Computed values

1. alpha-quartz silicon dioxide, interstitial F, μ_tot(q = +1) = 0 μB, μ_tot(q = 0) = 1 μB, q = 0 in a metastable atomic configuration: DD-r²SCAN (remark: the same atoms are lower as another defect) total mass-weighted distortion ΔQ (+1/0) 3.46 amu^½ Å, maximum displacement of any atom between the q = +1 and q = 0 geometries 0.34 Å
2. zircon-type hafnium orthosilicate, substitutional Cu impurity at the Hf site, net magnetization 2 μB (q = -1), 1 μB (q = -2): DD-r²SCAN total mass-weighted distortion ΔQ (-1/-2) 3.02 amu^½ Å, maximum displacement of any atom between the q = -1 and q = -2 geometries 0.30 Å
3. 4H-silicon carbide, defect pair of a substitutional O impurity at the C site and a missing C atom, at the h site of C and the k site of C, spin moment 1 μB in charge state +1 and 0 μB in charge state 0: HSE06 total mass-weighted distortion ΔQ (+1/0) 1.26 amu^½ Å, maximum displacement of any atom between the q = +1 and q = 0 geometries 0.18 Å
4. monoclinic hafnium dioxide in P2_1/c, #14, defect pair of a substitutional Sn impurity at the Hf site and interstitial H, μ_tot(q = -1) = 0 μB, μ_tot(q = -2) = 1 μB, q = -2 in a metastable atomic configuration: DD-r²SCAN (remark: one charge is never the lowest (negative U); the pair isn't bound at some charges) total mass-weighted distortion ΔQ (-1/-2) 2.27 amu^½ Å, maximum displacement of any atom between the q = -1 and q = -2 geometries 0.24 Å
5. rutile titania in P4_2/mnm, #136, substitutional Pt impurity at the Ti site, net magnetization 2 μB (q = +2), 1 μB (q = +1): HISS (remark: the spin is unsure; depends on the cell's size) total mass-weighted distortion ΔQ (+2/+1) 2.58 amu^½ Å, maximum displacement of any atom between the q = +2 and q = +1 geometries 0.23 Å
6. wurtzite zinc(II) oxide, substitutional C impurity at the O site, net magnetization 3 μB (q = +1), 2 μB (q = 0): HSE06 (remark: one charge is never the lowest (negative U)) total mass-weighted distortion ΔQ (+1/0) 3.22 amu^½ Å, maximum displacement of any atom between the q = +1 and q = 0 geometries 0.17 Å
7. Si interstitial defect near the interface between SiO2 and the underlying Si3N4, d = 6.6 Å from interface 2 into the a-Si3N4, bonded to 4 N (charge +4), bonded to 1 H, 2 N and 1 Si (charge -2): HSE06 (remark: one site in one model; the glass itself may hold the carrier; includes a wider rearrangement of the stack; its rebonding leaves an atom further out short of a bond; the defect moves or rebonds away from this site; not converged with the cell's size; this method missed its lab check; includes rebonding) mass-weighted distortion ΔQ (+4/+2) 10.0 amu^½ Å
8. O_i point defect near the interface of a-Al2O3 on a-InGa3Zn2O8, charge-dependent bonding (0: 3 Al + 1 O, -2: 4 Al), 2.4 Å within a-Al2O3 from interface 1: HSE06 (remark: one site in one model; a metastable level; this method missed its lab check; includes rebonding) mass-weighted distortion ΔQ (-1/-2) 10.9 amu^½ Å
9. interstitial H near the interface of SiO2 on Ge(001), 2.4 Å into the amorphous SiO2 from interface 2, bonded to 1 O at charge +1, bonded to 1 H at charge -1: HSE06 (remark: one site in one model; the defect moves or rebonds away from this site; its depth differs with its charge; this method missed its lab check; includes rebonding) mass-weighted distortion ΔQ (+1/-1) 9.1 amu^½ Å
10. hexagonal La2O3 in P-3m1, Cr on La's site, net spin 2 μB at charge +1 and 3 μB at charge 0: HISS total mass-weighted distortion ΔQ (+1/0) 2.85 amu^½ Å, maximum displacement of any atom between the q = +1 and q = 0 geometries 0.24 Å
11. beta-silicon nitride, defect pair of a substitutional Mg impurity at the Si site and a Si-on-N antisite, N site type: 3 × Si at mean 1.73 Å, spin polarization 1 μB at q = 0 and 0 μB at q = -1, metastable minimum used for q = 0: HSE06 (remark: it has rearranged away from the named sites) total mass-weighted distortion ΔQ (0/-1) 2.92 amu^½ Å, maximum displacement of any atom between the q = 0 and q = -1 geometries 0.46 Å
12. α-calcium fluoride, missing F atom, net magnetization 1 μB (q = 0), 0 μB (q = -1): r²SCAN total mass-weighted distortion ΔQ (0/-1) 1.98 amu^½ Å, maximum displacement of any atom between the q = 0 and q = -1 geometries 0.12 Å
13. zinc blende SiGe, defect pair of a missing Si atom and interstitial O, ordered compound, not a random alloy, M_tot(q = -1) = 1 μB, M_tot(q = -2) = 0 μB: r²SCAN (remark: the same atoms are lower as another defect) total mass-weighted distortion ΔQ (-1/-2) 2.23 amu^½ Å, maximum displacement of any atom between the q = -1 and q = -2 geometries 0.12 Å
14. interstitial H near the interface of HfO2 on Si(001), 7.9 Å into the Si from interface 2, the lower (001) face of Si against HfO2, bonded to 2 Si at charge +1, bonded to 1 Si at charge -1: HSE06 (remark: one site in one model; its depth differs with its charge; this method missed its lab check; includes rebonding) mass-weighted distortion ΔQ (+1/-1) 7.1 amu^½ Å
15. InGaZnO4 in P2/m, Sn on Ga's site next to a vacancy of Ga, with its cations ordered, net spin 1 μB at charge -1 and 0 μB at charge -2: DD-r²SCAN (remark: one charge is never the lowest (negative U)) total mass-weighted distortion ΔQ (-1/-2) 3.54 amu^½ Å, maximum displacement of any atom between the q = -1 and q = -2 geometries 0.23 Å
16. sapphire (aluminium oxide), Al self-interstitial, μ_tot(q = 0) = 1 μB, μ_tot(q = -1) = 0 μB, q = -1 in a metastable atomic configuration: HSE06 total mass-weighted distortion ΔQ (0/-1) 2.33 amu^½ Å, maximum displacement of any atom between the q = 0 and q = -1 geometries 0.27 Å
17. gallium antimonide-I, Ga-on-Sb antisite, net magnetization 1 μB (q = -1), 0 μB (q = -2): HSE06 (remark: depends on the cell's size) total mass-weighted distortion ΔQ (-1/-2) 1.73 amu^½ Å, maximum displacement of any atom between the q = -1 and q = -2 geometries 0.06 Å
18. diamond-cubic germanium in Fd-3m, #227, defect pair of a substitutional In impurity and a substitutional In impurity, net magnetization 1 μB (q = -1), 0 μB (q = -2): r²SCAN (remark: the pair isn't bound at some charges; one charge would lose its carrier to a band) total mass-weighted distortion ΔQ (-1/-2) 2.10 amu^½ Å, maximum displacement of any atom between the q = -1 and q = -2 geometries 0.06 Å
19. wurtzite GaN in P63mc, As on N's site next to F on N's site, net spin 0 μB at charge +2 and 1 μB at charge +1, in a metastable form at charge +2: DD-r²SCAN (remark: one charge is never the lowest (negative U)) total mass-weighted distortion ΔQ (+2/+1) 4.45 amu^½ Å, maximum displacement of any atom between the q = +2 and q = +1 geometries 0.62 Å
20. CuAu-I ordered InGaAs2, substitutional Sb impurity at the Ga site, net magnetization 0 μB (q = +2), 1 μB (q = +1): r²SCAN total mass-weighted distortion ΔQ (+2/+1) 2.46 amu^½ Å, maximum displacement of any atom between the q = +2 and q = +1 geometries 0.12 Å
21. argutite (germanium oxide), substitutional Ir impurity at the Ge site, net magnetization 1 μB (q = 0), 0 μB (q = -1): HSE06 total mass-weighted distortion ΔQ (0/-1) 0.80 amu^½ Å, maximum displacement of any atom between the q = 0 and q = -1 geometries 0.06 Å
22. HZO (HfZrO4) in Pc, #7, defect pair of a substitutional La impurity at the Zr site and a missing O atom, O site, 1 Hf + 2 Zr neighbours at a mean 2.11 Å, net moment 1 μB at charge +2 and 0 μB at charge +1: DD-r²SCAN total mass-weighted distortion ΔQ (+2/+1) 3.13 amu^½ Å, maximum displacement of any atom between the q = +2 and q = +1 geometries 0.22 Å
23. zinc blende aluminum arsenide in F-43m, #216, interstitial H, net magnetization 1 μB (q = 0), 0 μB (q = -1): HISS (remark: one charge is never the lowest (negative U)) total mass-weighted distortion ΔQ (0/-1) 3.88 amu^½ Å, maximum displacement of any atom between the q = 0 and q = -1 geometries 0.45 Å
24. silicon-I, defect pair of a substitutional As impurity and the Si self-interstitial, net magnetization 1 μB (q = 0), 0 μB (q = -1): HISS (remark: it has rearranged away from the named sites) total mass-weighted distortion ΔQ (0/-1) 5.45 amu^½ Å, maximum displacement of any atom between the q = 0 and q = -1 geometries 0.60 Å